diamond-cubic C, Br_i migration, 1- charge state | CCSD(T) embedded in RPA+ (remark: r2SCAN's barrier changed by +0.36 eV from the smaller supercell to the larger, so it may not be converged in the cell's size; r2SCAN's value in the smaller cell, where this and the later corrections are taken, differs from the larger cell's by 0.38 eV; HSE06's own value at that k-point differs by 0.67 eV from that with the cell's usual sampling, so the defect's levels disperse or its state differs; not checked against measurements) | Em (3D) 5.74 eV